DFT results

G0W0@r²SCAN run on cubic Cl3MgRb, start: r²SCAN finished: least direct gap by G0W0 from r2SCAN = 8.29 eV, excess of the least direct gap over the band gap by G0W0 from r2SCAN = 0.39 eV
r2SCAN run on Mg2Au3PaO6 (C2/m) finished: density = 9.52 g/cm³, energy above competing phases = 33 meV/atom, cohesive energy = 5.21 eV/atom